Calculated properties

When TiSi2 (Fddd) is measured, the work function is 3.95 eV. We ran RPBE on the (010) surface of TiSi2 (Immm) (5.1 Å film) and found that its work function is 4.15 eV. We ran r²SCAN on a neutral Ta vacancy (site 2 of 3) in ZrTa5C6 (P-3m1) (36-atom cell) and found that its mean outward shift of the defect site's first shell of neighbours is 0.048 Å and its largest shift of a host atom is 0.101 Å. We ran GGA-PBEsol on monoclinic Hf1 Ru4 Si4 Sr1(0 1 0) (No. 12) (slab thickness = 4.1 Å) and found that its mean distance to the nearest neighbour is 2.418 Å, its distance between the film's outermost nuclei is 2.636 Å and its shortest distance between two atoms is 2.293 Å. We ran GGA-PBE on trigonal As1 Ga2 N1(11-20) (No. 156) (slab thickness = 7.3 Å) and found that its surface energy is 0.03 J/m2. We ran GGA-PBE on orthorhombic Ge1 Pt2 Si1(0 1 0) (No. 26) (slab thickness = 18.3 Å) and found that its surface energy is 1.59 J/m2. When the (010) surface of Ga3AlN3P (Cm) (5.0 Å film) is calculated with GGA-PBEsol, the electron affinity is 4.07 eV. When cubic Cr1 N4 Ti3 (No. 221) is calculated with optB86b-vdW, the density of states within about 0.4 eV of the Fermi level is 0.404 states/eV per atom, the spin polarisation near the Fermi level is -2.55 % and the largest spin moment on one atom is 2.145 μB. We ran GGA-PBEsol on orthorhombic Ge6 Nb1 Ta2(0 0 1) (No. 21) (slab thickness = 13.5 Å) and found that its density of states at the Fermi level is 0.709 states/eV per atom.